Simulation summary

Within r2SCAN, the V_Mo–F complex in MoP (P-6m2) (remark: not checked against measurements) is found to have a log₁₀(N$_{vac}$/N$_{host}$) for a trapped F fraction of 0.5 at T = 100 °C of -27.8, a log₁₀(N$_{vac}$/N$_{host}$) for a trapped F fraction of 0.5 at T = 400 °C of -15.9 and a log₁₀(N$_{vac}$/N$_{host}$) for a trapped F fraction of 0.5 at T = 800 °C of -10.3.
Within r2SCAN, the V_N–F complex in V$_{2}$N (P-31m) (lowest-energy N site) (remark: not checked against measurements) is found to have a log₁₀(N$_{vac}$/N$_{host}$) for a trapped F fraction of 0.5 at T = 100 °C of -14.6, a log₁₀(N$_{vac}$/N$_{host}$) for a trapped F fraction of 0.5 at T = 400 °C of -8.4 and a log₁₀(N$_{vac}$/N$_{host}$) for a trapped F fraction of 0.5 at T = 800 °C of -5.5.
Within r2SCAN, the V_Si–F complex in VSi$_{2}$ (P6$_{2}$22) (remark: not checked against measurements) is found to have a log₁₀(N$_{vac}$/N$_{host}$) for a trapped F fraction of 0.5 at T = 100 °C of -42.6, a log₁₀(N$_{vac}$/N$_{host}$) for a trapped F fraction of 0.5 at T = 400 °C of -23.9 and a log₁₀(N$_{vac}$/N$_{host}$) for a trapped F fraction of 0.5 at T = 800 °C of -15.2.